DFT results

1. NH4AuBr3 (space group Pmc21): r2SCAN+rVV10 formation energy -0.5 eV per atom